GGA-PBE gives LiTi2S4 in Fd-3m a ΔHf of -1.38 eV per atom. PBE+D3(BJ) predicts that Ga4TeSeS2 in P3m1, trigonal has a ΔHf of -0.54 eV per atom. LDA predicts that Pb2TiHfO6 in P4/mmm, tetragonal has a ΔHf of -2.91 eV per atom. GGA-PBEsol predicts that Ta2MoLi in Fm-3m, cubic has a ΔHf of 0.23 eV per atom.